Simulation summary

Task: estimate the ωB97M-V/SMD//B3LYP-D4 result for aqueous Si–O hydrolysis (cluster: Si(OSiH3)2Cl-OSiH3, model for: SiO2, reagent: H2O, assisting species: H3PO4) (with 3 extra explicit water molecules and 1 M etchant, via an associative route) (remark: this method missed its lab check; a structure keeps a stray imaginary mode).
Answer: ΔG(TS2, 2 H transfers) vs. separated reactants at 25 °C 70.5 kJ mol⁻¹

Q: What does ωB97M-V/C-PCM//B3LYP-D4 give for the aqueous cleavage of the B-O bond of B(OH)F-OSi(OH)3 (a cluster model of borosilicate glass) by two HF (3 further explicit waters, etchant at 1 mol/L, its parts already together, associative path) (remark: this method missed its lab check; no saddle was found, so a constrained structure stands in for it)?
A: The relative Gibbs energy of TS2 at 25 °C (B-O cleavage and 3 H transfers, separated reactants set to zero) is 35.8 kJ mol⁻¹.

Task: estimate the r²SCAN-D4/SMD//B3LYP-D4 result for HF2⁻-mediated Si–N bond breaking in the Si(NH2)2F-NHSiH3 cluster model of silicon nitride in water (with 6 extra explicit water molecules and 1 M etchant, via an associative route) (remark: this method missed its lab check).
Answer: ΔG(separated reactants → transition state 2) for forming the Si–O bond at 25 °C 15.3 kJ mol⁻¹, second-intermediate free energy referenced to the free reactants (adduct, 25 °C) 7.1 kJ mol⁻¹ and ΔG‡ of TS3 (step with 2 H transfers) with respect to the separated reactants at 25 °C 3.9 kJ mol⁻¹

Q: What does PBE0-D3(BJ)/SMD//B3LYP-D4 give for aqueous-phase scission of the silicon–germanium bond in Si(OH)3-Ge(SiH3)3 (a molecular model for SiGe) by the HF2⁻ ion (with 3 extra explicit water molecules and 1 M etchant, via an associative route) (remark: this method missed its lab check; in ωB97M-V/SMD it lies below a neighboring minimum, so is no barrier from that side)?
A: The ΔG(isolated reactants → transition state 2) for cleavage of the Si–Ge bond at 25 °C is 24.6 kJ mol⁻¹.

Task: estimate the PBE0-D3(BJ)/SMD//B3LYP-D4 result for the aqueous cleavage of the B-O bond of B(OH)F-OSi(OH)3 (a cluster model of borosilicate glass) by H2F3⁻ (3 further explicit waters, etchant at 1 mol/L, associative path) (remark: this method missed its lab check; no saddle was found, so a constrained structure stands in for it).
Answer: relative Gibbs energy of TS2 at 25 °C (B-O cleavage and 2 H transfers, separated reactants set to zero) 17.0 kJ mol⁻¹

Q: What does LC-ωPBE-D3(BJ)/SMD//B3LYP-D4 give for the aqueous cleavage of the Si-N bond of Si(CH3)(NH2)2-NHSiH3 (a cluster model of SiCN) by HF with HCl (3 further explicit waters, etchant at 1 mol/L, its parts already together, associative path) (remark: this method missed its lab check; in ωB97M-V/SMD it lies below a neighboring minimum, so is no barrier from that side)?
A: The ΔG(TS2, 2 H transfers) vs. separated reactants at 25 °C is -53.2 kJ mol⁻¹ and the ΔG(TS3, H transfer) vs. separated reactants at 25 °C is -54.1 kJ mol⁻¹.

Task: estimate the LC-ωPBE-D3(BJ)/SMD//B3LYP-D4 result for water-induced Si–F bond scission in the Si(SiH3)3–F cluster model of post-halogen-etch Si in aqueous media (microsolvated by 2 additional waters, in pure water, associative channel) (remark: this method missed its lab check; in ωB97M-V/SMD it lies below a neighboring minimum, so is no barrier from that side).
Answer: Gibbs free energy of the second transition state (H transfer) relative to the separated reactants at 25 °C 77.5 kJ mol⁻¹

Task: estimate the ωB97M-V/C-PCM//B3LYP-D4 result for the aqueous cleavage of the Si-Si bond of Si(OH)2-Si on an edge of a ten-atom cage cut from silicon and capped with H, as on a (100) face (a cluster model of silicon) by NH2O⁻ (3 further explicit waters, etchant at 1 mol/L, associative path) (remark: this method missed its lab check; in ωB97M-V/SMD it lies below a neighboring minimum, so is no barrier from that side).
Answer: ΔG‡ of TS2 (Si–Si scission, 25 °C) measured from the separated reactants -25.6 kJ mol⁻¹

Task: estimate the PBE0-D3(BJ)/SMD//B3LYP-D4 result for the HF-mediated cleavage, with HCl, of the Si–O bond in the SiO_xN_y cluster Si(NH2)2(OH)–OSiH3 in aqueous solution (explicit solvation by 3 extra waters, 1 molar etchant in preassociated form, associative channel) (remark: this method missed its lab check; in ωB97M-V/SMD it lies below a neighboring minimum, so is no barrier from that side).
Answer: Gibbs free energy of the second transition state (H transfer) relative to the separated reactants at 25 °C -44.7 kJ mol⁻¹, TS5 Gibbs free energy w.r.t. reactants at infinite separation (H transfer, 25 °C) -83.4 kJ mol⁻¹ and Gibbs free energy of TS6 relative to separated reactants (H transfer, 25 °C) -74.1 kJ mol⁻¹

Task: estimate the PBE0-D3(BJ)/SMD//B3LYP-D4 result for Si–N bond scission by N(CH3)4⁺/OH⁻ in water for the Si(NHSiH3)2(NH2)-NH2 cluster model of silicon nitride (explicit solvation by 3 extra waters, 1 molar etchant in preassociated form, associative channel) (remark: this method missed its lab check; in ωB97M-V/SMD it lies below a neighboring minimum, so is no barrier from that side).
Answer: Gibbs free energy of the second transition state (H transfer) relative to the separated reactants at 25 °C 22.1 kJ mol⁻¹

Q: What does PBE0-D3(BJ)/SMD//B3LYP-D4 give for the aqueous cleavage of the Si-O bond of Si(OH)3-OCH3 (a cluster model of deposited SiO2) by water (helped by H3PO4) (with 3 extra explicit water molecules and 1 M etchant, via an associative route) (remark: this method missed its lab check; in ωB97M-V/SMD it lies below a neighboring minimum, so is no barrier from that side)?
A: The G_rel of transition state 2 (H transfer and Si–O bond rupture, 25 °C, zero at the isolated reactants) is 61.0 kJ mol⁻¹.

Q: What does ωB97M-V/SMD//B3LYP-D4 give for the Ge-Ge bond oxidation of GeH2(OH)-GeH3 (germanium cluster model) by peracetic acid with HF in aqueous solution (1 mol dm⁻³ preassociated etchant, 3 further water molecules treated explicitly, oxidation in more than one elementary step) (remark: this method missed its lab check; probably too high, as this functional overestimates saddles with a long O-O bond)?
A: The relative Gibbs energy of TS2 at 25 °C (forming Ge–O, breaking Ge–Ge and O–O, 2 H transfers, separated reactants = 0) is 110.2 kJ mol⁻¹.

Q: What does LC-ωPBE-D3(BJ)/SMD//B3LYP-D4 give for the SiHF2-SiH3 + ClO⁻ reaction in water (Si–Si bond oxidation, silicon cluster model) (reactants plus 3 explicit H2O, etchant conc. 1 M, multistep oxidative route) (remark: this method missed its lab check; no saddle was found, so a constrained structure stands in for it)?
A: The ΔG of TS2 relative to the separated reactants (Si–O formation and Si–O cleavage, 25 °C) is 38.2 kJ mol⁻¹.

Task: estimate the ωB97M-V/C-PCM//B3LYP-D4 result for Si–Si bond breaking by F⁻ attack on Si(OH)3-Si(SiH3)3 in water (cluster model for Si) (with 3 extra explicit water molecules and 1 M etchant, via an associative route) (remark: this method missed its lab check; the vibrations don't confirm a saddle).
Answer: ΔG‡ of TS2 (Si–Si scission, 25 °C) measured from the separated reactants 19.6 kJ mol⁻¹

Q: What does PBE0-D3(BJ)/SMD//B3LYP-D4 give for Si-H bond cleavage in SiH(SiH3)2-H (Si cluster model) by aqueous F⁻ (no explicit water beyond the model, etchant concentration 1 mol·L⁻¹, associative mechanism) (remark: this method missed its lab check; no saddle was found, so a constrained structure stands in for it; in ωB97M-V/SMD it lies below a neighboring minimum, so is no barrier from that side; with so few waters the separated reactants lie too high, so the etchant seems too reactive)?
A: The ΔG(isolated reactants → transition state 2) for cleavage of the Si–H bond at 25 °C is 70.0 kJ mol⁻¹.

Task: estimate the ωB97M-V/SMD//B3LYP-D4 result for Si–Si bond scission in SiH3-SiH3 (Si cluster model) by aqueous HF2⁻ (with 4 extra explicit water molecules and 1 M etchant, via an associative route) (remark: this method missed its lab check; no saddle was found, so a constrained structure stands in for it).
Answer: ΔG‡ of TS2 (Si–Si scission, 25 °C) measured from the separated reactants 90.5 kJ mol⁻¹

Task: estimate the LC-ωPBE-D3(BJ)/SMD//B3LYP-D4 result for the breaking of the Si-N bond by F⁻(aq) in silicon nitride modeled as the cluster SiF3-NHSiH3 (with 2 extra explicit water molecules and 1 M etchant, via an associative route) (remark: this method missed its lab check; in ωB97M-V/SMD it lies below a neighboring minimum, so is no barrier from that side).
Answer: ΔG(separated reactants → transition state 2) for forming the Si–O bond at 25 °C -2.5 kJ mol⁻¹

Q: What does PBE0-D3(BJ)/SMD//B3LYP-D4 give for the aqueous Sn(OH)-OSnOH + HCl reaction (Sn–O cleavage, SnO cluster model) (extra explicit H2O: 3, etchant: 1 mol/L, preassociated, pathway: metal binds incoming ligand first) (remark: this method missed its lab check; no saddle was found, so a constrained structure stands in for it; includes the metal's uptake of water; the metal may hold too few waters; forms with a further bridge, which can be much lower, were left out)?
A: The ΔG(isolated reactants → transition state 2) for cleavage of the Sn–O bond at 25 °C is -101.3 kJ mol⁻¹.

Q: What does PBE0-D3(BJ)/SMD//B3LYP-D4 give for the aqueous Sn(OH)2F-OSn(OH)3 + H3PO4 reaction (Sn–O cleavage, SnO2 cluster model) (3 added explicit waters, c(etchant) = 1 mol/L, via initial addition of the new group to the metal) (remark: this method missed its lab check; no saddle was found, so a constrained structure stands in for it; includes the metal's uptake of water; the metal may hold too few waters; forms with a further bridge, which can be much lower, were left out)?
A: The G_rel of transition state 2 (H transfer and Sn–O bond rupture, 25 °C, zero at the isolated reactants) is -64.9 kJ mol⁻¹.